TiAg2Ga [P63/mmc]
functional: SevenNet-l3i5 (machine-learned potential)
elastic tensor component C44: 18.79 GPa
ν (Hill average): 0.434
polycrystalline longitudinal sound velocity: 3.923 km/s
shear sound speed (polycrystalline): 1.337 km/s
Debye characteristic temperature from elastic data: 174.1 K